Task: estimate the HSE06 result for LiCuF4 (P21/c).
Answer: computed band gap 3.23 eV

Q: What does r2SCAN+U give for MnCrVO6 (P21)?
A: The bulk modulus is 190 GPa.

Task: estimate the r2SCAN, from the optical spectrum result for ZrHfCaN3 (P3m1).
Answer: plasma energy of the free electrons 3.80 eV

Task: estimate the r2SCAN result for BeSi3H6 (P-1).
Answer: computed Kane energy of the transition across the least direct gap 0.05 eV

Q: What does r2SCAN+rVV10 give for Cd2SiTe2Se2 (C2)?
A: The density is 5.42 g/cm³, the energy above competing phases is 48 meV/atom and the cohesive energy is 3.02 eV/atom.

Q: What does r2SCANh give for GaSiCN (R3m)?
A: The net magnetic moment is 0.00 μB per atom.

Task: estimate the r2SCAN+rVV10 result for a Sn2Na2S3(001) slab (Cm) (remark: may be polar).
Answer: surface energy 0.32 J/m²

Task: estimate the r2SCAN result for a Nb4In2BaKO12(11-26) slab (R-3m).
Answer: surface energy 0.71 J/m²